DFT results

Crystal, System, Functional, Remark, Result
corundum (Al2O3), "interstitial Cu neighboring a substitutional Ca impurity at the Al site, lowest formation energy configuration for each q", DD-r²SCAN, not checked against measurements, "minimum principal component of the elastic dipole tensor for q = 0 (positive = expansive) 33.2 eV; P_2 (q = 0), elastic dipole tensor eigenvalue with P_1 ≤ P_2 ≤ P_3 (positive for expansion) 39.6 eV; largest eigenvalue of the defect force-dipole tensor at charge 0 (positive when the defect expands the lattice) 39.6 eV"
zb-ZnO:In with In on 12.5% of cation sites and compensating cation vacancies on 6.25%, "zero stress, one Zn39In6O48 special quasirandom structure (SQS)", LDA, not checked against measurements, lattice constant a 4.514 angstrom
the third transition state in the aqueous cleavage of the Si-O bond of Si(OH)2F-OSi(OH)3 (a cluster model of SiO2) by acid hydrolysis with H3O⁺, "6 further explicit waters, etchant at 1 mol/L, associative path; at this point: Si-O breaks", B3LYP-D4/C-PCM, -, Si–O(leaving group) distance 2.576 angstrom; imag. freq. (abs. value) 72 cm⁻¹
TaCl5 adsorbed on the Al-terminated Al3Ta(110) surface pre-covered by 7.2 Cl nm⁻², 1.4 nm² surface supercell, r²SCAN+rVV10//rev-vdW-DF2, the same calculation in rev-vdW-DF2 missed its lab check on clean surfaces; the surface itself rearranges; the layer rearranges into a lower form than its reference; may include a further rebuilding of the surface, energy of adsorption (negative = exothermic) -0.70 eV